Lu3Cu4Ge4 (space group Immm), r2SCAN structure, axes a < b < c by DFT (PBEsol) -> ρ₀λ product along a (constant mean free path approximation) 20.3 ×10⁻¹⁶ Ω m², resistivity–mean free path product for transport along b, constant-λ approximation 30.5 ×10⁻¹⁶ Ω m², (ρ₀λ)_c, constant mean free path 42.0 ×10⁻¹⁶ Ω m², resistivity scaling figure of merit ρλ (constant-λ approximation, from orientation-averaged σ) 28.3 ×10⁻¹⁶ Ω m²
SrAg<sub>2</sub>Si<sub>2</sub> (space group I4/mmm), crystal structure from r2SCAN by hybrid DFT (HSE06) -> ρ₀λ product along a (constant mean free path approximation) 17.5 ×10⁻¹⁶ Ω m², (ρ₀λ)_c, constant mean free path 12.7 ×10⁻¹⁶ Ω m², resistivity scaling figure of merit ρλ (constant-λ approximation, from orientation-averaged σ) 15.5 ×10⁻¹⁶ Ω m²
ZrNi2Al5 (space group I4/mmm), r2SCAN structure by DFT (r2SCAN) -> ρ₀λ product along a (constant mean free path approximation) 13.3 ×10⁻¹⁶ Ω m², (ρ₀λ)_c, constant mean free path 34.0 ×10⁻¹⁶ Ω m², resistivity scaling figure of merit ρλ (constant-λ approximation, from orientation-averaged σ) 16.7 ×10⁻¹⁶ Ω m²
ZrAu<sub>3</sub> (space group Pmmn), with lattice parameters ordered a < b by hybrid DFT (HSE06) (remark: not checked against measurements) -> ρ₀λ product along a (constant mean free path approximation) 17.8 ×10⁻¹⁶ Ω m², resistivity–mean free path product for transport along b, constant-λ approximation 9.50 ×10⁻¹⁶ Ω m², (ρ₀λ)_c, constant mean free path 20.6 ×10⁻¹⁶ Ω m², ρλ averaged over directions at constant λ 14.3 ×10⁻¹⁶ Ω m²
cubic Laves phase Al<sub>2</sub>Lu (space group Fd-3m), crystal structure from r2SCAN by DFT (PBEsol) -> ρλ at constant λ 13.9 ×10⁻¹⁶ Ω m²
La<sub>2</sub>Zn<sub>3</sub>Ge<sub>6</sub> (space group Cmcm), r2SCAN-optimized geometry with lattice parameters c < a < b by hybrid DFT (HSE06) -> ρ₀λ product along a (constant mean free path approximation) 37.5 ×10⁻¹⁶ Ω m², resistivity–mean free path product for transport along b, constant-λ approximation 91.7 ×10⁻¹⁶ Ω m², (ρ₀λ)_c, constant mean free path 37.7 ×10⁻¹⁶ Ω m², resistivity scaling figure of merit ρλ (constant-λ approximation, from orientation-averaged σ) 46.8 ×10⁻¹⁶ Ω m²
TaNiP<sub>2</sub> (space group Pnma), structure optimized with r2SCAN, axes chosen so that c > a > b by DFT (r2SCAN) -> ρ₀λ product along a (constant mean free path approximation) 21.1 ×10⁻¹⁶ Ω m², resistivity–mean free path product for transport along b, constant-λ approximation 24.6 ×10⁻¹⁶ Ω m², (ρ₀λ)_c, constant mean free path 35.1 ×10⁻¹⁶ Ω m², resistivity scaling figure of merit ρλ (constant-λ approximation, from orientation-averaged σ) 25.7 ×10⁻¹⁶ Ω m²
BaTl<sub>4</sub> (space group C2/m), r2SCAN-relaxed structure, b < c < a by DFT (PBEsol) -> resistivity scaling figure of merit ρλ (constant-λ approximation, from orientation-averaged σ) 26.4 ×10⁻¹⁶ Ω m²
Rb<sub>3</sub>Au<sub>7</sub> (space group Cmmm), r²SCAN meta-GGA geometry, axes labelled b, c, a from longest to shortest by hybrid DFT (HSE06) -> ρ₀λ product along a (constant mean free path approximation) 64.2 ×10⁻¹⁶ Ω m², resistivity–mean free path product for transport along b, constant-λ approximation 53.3 ×10⁻¹⁶ Ω m², (ρ₀λ)_c, constant mean free path 19.8 ×10⁻¹⁶ Ω m², resistivity scaling figure of merit ρλ (constant-λ approximation, from orientation-averaged σ) 35.4 ×10⁻¹⁶ Ω m²
hexagonal TaB<sub>2</sub> by DFT (PBEsol) (remark: not checked against measurements) -> ρ₀λ product along a (constant mean free path approximation) 5.83 ×10⁻¹⁶ Ω m², (ρ₀λ)_c, constant mean free path 5.58 ×10⁻¹⁶ Ω m², ρλ averaged over directions at constant λ 5.74 ×10⁻¹⁶ Ω m²
beta-YAl<sub>3</sub>, crystal structure from r2SCAN by DFT (PBEsol) -> ρ₀λ product along a (constant mean free path approximation) 19.3 ×10⁻¹⁶ Ω m², (ρ₀λ)_c, constant mean free path 18.0 ×10⁻¹⁶ Ω m², resistivity scaling figure of merit ρλ (constant-λ approximation, from orientation-averaged σ) 18.9 ×10⁻¹⁶ Ω m²
RuSb (space group Pnma) by RPBE (remark: not checked against measurements) -> ρ₀λ product along a (constant mean free path approximation) 15.9 ×10⁻¹⁶ Ω m², resistivity–mean free path product for transport along b, constant-λ approximation 9.13 ×10⁻¹⁶ Ω m², (ρ₀λ)_c, constant mean free path 14.1 ×10⁻¹⁶ Ω m², ρλ averaged over directions at constant λ 12.3 ×10⁻¹⁶ Ω m²
LiIrIn<sub>2</sub> (space group Fm-3m), crystal structure from r2SCAN by DFT (PBEsol) -> ρλ at constant λ 9.74 ×10⁻¹⁶ Ω m²
alpha-ThSi2-type LaGe<sub>2</sub> (space group I4<sub>1</sub>/amd), crystal structure from r2SCAN by LAK -> ρ₀λ product along a (constant mean free path approximation) 19.9 ×10⁻¹⁶ Ω m², (ρ₀λ)_c, constant mean free path 15.0 ×10⁻¹⁶ Ω m², resistivity scaling figure of merit ρλ (constant-λ approximation, from orientation-averaged σ) 18.0 ×10⁻¹⁶ Ω m²
YIrSi<sub>3</sub> (space group I4mm), crystal structure from r2SCAN by DFT (r2SCAN) -> ρ₀λ product along a (constant mean free path approximation) 21.1 ×10⁻¹⁶ Ω m², (ρ₀λ)_c, constant mean free path 18.3 ×10⁻¹⁶ Ω m², resistivity scaling figure of merit ρλ (constant-λ approximation, from orientation-averaged σ) 20.1 ×10⁻¹⁶ Ω m²
half-Heusler MgCuBi, crystal structure from r2SCAN by LAK -> ρλ at constant λ 33.0 ×10⁻¹⁶ Ω m²
Cu3Au-type ZrIr<sub>3</sub>, crystal structure from r2SCAN by DFT (r2SCAN) -> ρλ at constant λ 8.41 ×10⁻¹⁶ Ω m²
CrB-type HfAl by RPBE (remark: not checked against measurements) -> ρ₀λ product along a (constant mean free path approximation) 7.23 ×10⁻¹⁶ Ω m², resistivity–mean free path product for transport along b, constant-λ approximation 21.6 ×10⁻¹⁶ Ω m², (ρ₀λ)_c, constant mean free path 20.1 ×10⁻¹⁶ Ω m², ρλ averaged over directions at constant λ 12.8 ×10⁻¹⁶ Ω m²
Ti2P (space group P-62m), r2SCAN structure by DFT (PBEsol) -> ρ₀λ product along a (constant mean free path approximation) 20.5 ×10⁻¹⁶ Ω m², (ρ₀λ)_c, constant mean free path 21.3 ×10⁻¹⁶ Ω m², resistivity scaling figure of merit ρλ (constant-λ approximation, from orientation-averaged σ) 20.8 ×10⁻¹⁶ Ω m²
Pb (space group Fm-3m) by DFT (PBEsol) (remark: not checked against measurements; the lattice has imaginary phonons at 295 K in one or more functionals) -> ρλ at constant λ 7.95 ×10⁻¹⁶ Ω m²
tetragonal SnP by LAK (remark: not checked against measurements) -> ρ₀λ product along a (constant mean free path approximation) 8.99 ×10⁻¹⁶ Ω m², (ρ₀λ)_c, constant mean free path 80.4 ×10⁻¹⁶ Ω m², ρλ averaged over directions at constant λ 12.8 ×10⁻¹⁶ Ω m²
BaMo3Se3 (space group P63/m), r2SCAN structure by DFT (PBEsol) -> ρ₀λ product along a (constant mean free path approximation) 75.2 ×10⁻¹⁶ Ω m², (ρ₀λ)_c, constant mean free path 14.5 ×10⁻¹⁶ Ω m², resistivity scaling figure of merit ρλ (constant-λ approximation, from orientation-averaged σ) 31.4 ×10⁻¹⁶ Ω m²
Ti2GeC MAX phase (space group P63/mmc), r2SCAN structure by DFT (PBEsol) -> ρ₀λ product along a (constant mean free path approximation) 11.9 ×10⁻¹⁶ Ω m², (ρ₀λ)_c, constant mean free path 14.8 ×10⁻¹⁶ Ω m², resistivity scaling figure of merit ρλ (constant-λ approximation, from orientation-averaged σ) 12.7 ×10⁻¹⁶ Ω m²
NbBe<sub>3</sub> (space group R-3m), crystal structure from r2SCAN by r2SCAN + spin-orbit coupling -> ρ₀λ product along a (constant mean free path approximation) 17.3 ×10⁻¹⁶ Ω m², (ρ₀λ)_c, constant mean free path 23.9 ×10⁻¹⁶ Ω m², resistivity scaling figure of merit ρλ (constant-λ approximation, from orientation-averaged σ) 19.1 ×10⁻¹⁶ Ω m²